Simulation summary

[transition-state theory on HSE06-D3(BJ)//r2SCAN+rVV10] amorphous HfO2 film surface with an areal OH density of 6.7/nm², reaction C5H13O3Si* + H2O → C5H14O3Si + OH* at a full inhibitor layer of trimethoxy(propyl)silane (bound by Si(nPr)(OMe)3 + H* → SiC5H13O2* + CH4O; 2.5 per nm²), 1.19 nm² supercell, gas pressure 10 Pa (remark: r2SCAN+rVV10 missed its lab check on layers' densities and losses; one patch of a glass that a learned potential made; the loss may only thin the layer): lg(r_net / s⁻¹) per site, competing pathways excluded, T = 150 °C = -2.9, lg(r_net / s⁻¹) per site, competing pathways excluded, T = 250 °C = -2.3, lg(r_net / s⁻¹) per site, competing pathways excluded, T = 350 °C = -1.9, lg(r_net / s⁻¹) per site, competing pathways excluded, T = 450 °C = -1.5
[transition-state theory on optB88-vdW//r2SCAN+rVV10] amorphous SiO2 film surface with an areal OH density of 4.1/nm², reaction O-[C5H13O2Si]* + Mo(NtBu)2(NMe2)2 → O-Mo(NtBu)2(NMe2)* + [C5H13O2Si]NMe2 (Mo(NtBu)2(NMe2)2 = bis(tert-butylimido)bis(dimethylamido)molybdenum) at a full inhibitor layer of trimethoxy(propyl)silane (bound by Si(nPr)(OMe)3 + H* → SiC5H13O2* + CH4O; 2.8 per nm²), 1.45 nm² supercell, gas pressure 10 Pa (remark: not checked against measurements; from a constrained structure, not a true saddle; one patch of a glass that a learned potential made; the final products' energy is unknown; the slab has a lower form; with estimated vibrations): lg(r_net / s⁻¹) per site, competing pathways excluded, T = 150 °C = -54.5, lg(r_net / s⁻¹) per site, competing pathways excluded, T = 250 °C = -45.6, lg(r_net / s⁻¹) per site, competing pathways excluded, T = 350 °C = -39.6